Compound & Symmetry & System & Method & Remark & Result \\
\hline
tetragonal V-Cr-Mn compound V$_4$CrMn$_3$ & P4/mmm & (110)-oriented surface, 10.1 Å thin film & GAM & - & density of states N(E) averaged over approximately E$_F$ ± 0.2 eV 1.034 states/eV per atom \\
tetragonal indium tin telluride (In$_4$SnTe$_5$) & I4/mmm & (100)-oriented surface, 6.6 Å thin film & r2SCAN & - & WF 4.61 eV \\
orthorhombic rhodium phosphide (Rh$_3$P$_2$) & C222 & S-on-P substitution (S$_\text{P}$), 1 of 12 replaced & PET-MAD-S 1.6 (machine-learned potential) & - & substitution energy 0.95 eV \\
Cu8In & I4/mmm & (100) surface, 3.9 Å film & HSE06 & - & density of states N(E) averaged over approximately E$_F$ ± 0.2 eV 0.225 states/eV per atom \\
cubic francium thallium aluminum fluoride (Fr$_2$TlAlF$_6$) & Fm$\bar{3}$m & (110)-oriented surface, 12.9 Å thin film & HSE06 & - & computed minimum direct band gap 5.917 eV \\
hexagonal zirconium manganese aluminum silicide (Zr$_3$MnAl$_3$Si$_2$) & P$\bar{6}$2m & (10$\bar{1}$0)-oriented surface, 17.0 Å thin film & r2SCAN & - & surface formation energy 1.67 J m⁻² \\
Ba3Mg4Zn4 & I-42m & neutral Zn vacancy, 33-atom cell & rev-vdW-DF2 & - & density of states N(E) averaged over approximately E$_F$ ± 0.4 eV 0.784 states/eV per atom \\
trigonal molybdenum cobalt nickel silicide (Mo$_3$Co$_2$NiSi$_3$) & P3m1 & (11$\bar{2}$0)-oriented surface, 5.7 Å thin film & r2SCAN & - & density of states N(E) averaged over approximately E$_F$ ± 0.2 eV 0.767 states/eV per atom \\
Ti$_2$ZnN MAX phase & - & S-on-N substitution (S$_\text{N}$), 1 of 8 replaced & PBEsol & - & density of states N(E) averaged over approximately E$_F$ ± 0.4 eV 0.565 states/eV per atom \\
GeSi2 & I41/amd & (110) surface, 8.3 Å film, hydrogen-capped & HSE06 & - & electron affinity 3.30 eV \\
rhombohedral Ag-Al compound Ag$_3$Al$_4$ & R$\bar{3}$m & (11$\bar{2}$0)-oriented surface, 5.9 Å thin film & PET-MAD-S 1.6 (machine-learned potential) & doubtful: the cells may differ in a second way, such as a distortion that only some of them made, so their differences needn't come from the stated change & surface formation energy 0.98 J m⁻² \\
tetragonal Ba-Ca-La-Ni compound BaCa$_2$LaNi & P4/mmm & neutral La-on-Ba antisite (La$_\text{Ba}$), 30-atom host supercell & r2SCAN & - & average outward relaxation of the first-neighbor shell around the defect -0.079 angstrom; largest atomic shift in the host crystal 0.153 angstrom \\
Hf4ZrS9Te & P3m1 & neutral S vacancy (site 5 of 9), 45-atom cell, from the pure elements & PET-OMat-S (machine-learned potential) & doubtful: it includes the strain energy of another functional's geometry & energy of formation 3.41 eV \\
trigonal tungsten molybdenum nitride (W$_5$MoN$_6$) & P3m1 & - & HSE06 & - & density of states N(E) averaged over approximately E$_F$ ± 0.4 eV 0.548 states/eV per atom \\
TaMo & I4/mmm & Nb substituting for Ta (8-fold site), 1 in 16 & PET-OMAD-S (machine-learned potential) & - & substitution energy 0.09 eV \\
tetragonal La-Y-In compound LaY$_2$In$_3$ & P4/mmm & - & PBEsol & - & bulk modulus 61 GPa \\
rhombohedral yttrium gallium selenide (Y$_2$Ga$_2$Se) & R$\bar{3}$m & (11$\bar{2}$0)-oriented surface, 4.1 Å thin film & PBEsol & - & computed energy gap 0.00 eV \\
monoclinic In$_2$Ga$_4$Te$_5$Se & Cm & nanosheet, 1 ML & rVV10 & - & orientationally averaged effective hole mass (harmonic average) 0.339 m0 \\
tetragonal Zr-Ti-Mo compound ZrTi$_2$Mo & P4/mmm & W-on-Ti substitution (W$_\text{Ti}$), 1 of 16 replaced & PBEsol+DMFT & - & highest long-lived on-site d-electron moment in the paramagnetic (PM) phase 0.192 μB; largest unscreened (instantaneous) d-shell local moment 1.758 μB \\
hexagonal titanium iron aluminum silicide (Ti$_3$FeAl$_3$Si$_2$) & P$\bar{6}$2m & - & PBEsol & - & ΔH$_f$ -0.55 eV per atom \\
monoclinic La$_8$Sb$_3$As$_2$S$_3$ & C2/m & - & HSE06 & - & bulk modulus 67 GPa \\
trigonal LaAuAsH & P3m1 & (11$\bar{2}$0)-oriented surface, 10.8 Å thin film & HSE06 & - & computed minimum direct band gap 0.953 eV \\
hexagonal ScSH & P$\bar{6}$m2 & - & r2SCAN & - & ΔH$_f$ -1.59 eV per atom \\
monoclinic sodium gallium iodide (Na$_4$GaI$_5$) & C2/m & (010)-oriented surface, 9.1 Å thin film & N12 & - & computed energy gap 3.07 eV \\
Ti4Nb3N7 & C2/m & neutral C interstitial, 42-atom cell & r2SCAN & - & largest atomic shift in the host crystal 1.111 angstrom \\
tetragonal Co-Pt-Pd compound CoPt$_2$Pd & P4/mmm & - & MACE-MPA-0 (machine-learned potential) & - & elastic tensor component C$_{44}$ 104.7 GPa; Poisson's ratio ν$_H$ in the Hill approximation 0.336; speed of sound (longitudinal, polycrystalline) 4.615 km s⁻¹; aggregate shear-wave velocity V$_S$ 2.295 km s⁻¹; θ$_D$^el 314.2 K \\
Mg4SnTe2Se3 & Cm & - & vdW-DF2 & - & effective mass of electrons 1.05 m0 \\
Be2FeRuSi2 & Amm2 & - & PBEsol & doubtful: it relaxed to a cell whose proportions differ from the given one's by over 8% & density of states N(E) averaged over approximately E$_F$ ± 0.4 eV 0.142 states/eV per atom; mixing enthalpy with respect to I4mm BeRuSi and I4mm BeFeSi 30.66 meV per atom \\
tetragonal MgLaInSiO$_6$ & I$\bar{4}$ & - & WC & - & computed energy gap 1.69 eV \\
monoclinic Ga$_2$Al$_2$P$_3$Sb & Pm & Te-on-Sb substitution (Te$_\text{Sb}$), 1 of 4 replaced & SCAN & doubtful: it includes the strain energy of another functional's geometry & substitution energy 0.53 eV \\
monoclinic Ga$_2$Al$_3$BAs$_6$ & Cm & - & HSE06 & - & computed largest gap near E$_F$ 1.330 eV; computed ε(lowest unoccupied) − ε(highest occupied) 1.330 eV \\
monoclinic cobalt titanium sulfide (CoTi$_2$S$_4$) & C2/m & (010)-oriented surface, 5.0 Å thin film & r2SCAN & doubtful & WF 5.00 eV \\